DFT results

Within LDA, a nanosheet of monoclinic TiMo4S8Se2 (space group Cm, no. 8) (1 layer) (remark: doubtful) is found to have an electron affinity of 5.76 eV.